| compound | space group | system | method | result |
|---|---|---|---|---|
| ordered Hf0.5Zr0.5Ga | I41md, tetragonal | - | PBEsol | lattice parameter along the a axis 3.821 Å; unit-cell edge length c 20.18 Å; theoretical density 9.224 g cm⁻³; mean nearest-neighbour (NN) spacing 2.641 Å; closest atom–atom distance 2.507 Å |
| ordered Hf0.5Zr0.5S2 | C2/c, monoclinic | - | HSE06+D3 | lattice parameter along the a axis 12.02 Å; unit-cell parameter b 7.277 Å; unit-cell edge length c 6.300 Å; theoretical density 4.795 g cm⁻³; mean nearest-neighbour (NN) spacing 2.536 Å; lattice parameter β (conventional cell) 89.97 degrees |
| Na2BiSbO4 | C2 | N substituting for O (3-fold site), 1 in 16 | r2SCAN | lattice parameter along the a axis 7.482 Å; unit-cell parameter b 7.371 Å; unit-cell edge length c 5.740 Å; doped-site bond distance d_avg, averaged over the 3 nearest neighbours 2.240 Å; lattice volume change on a per-atom basis 0.176 % |
| TiTaGe (titanium tantalum germanide) | I4/mmm, tetragonal | Ta-site Zr, 1/10 substitution | r2SCAN | lattice parameter along the a axis 3.801 Å; unit-cell edge length c 14.25 Å; doped-site bond distance d_avg, averaged over the 12 nearest neighbours 2.892 Å; lattice volume change on a per-atom basis 0.809 % |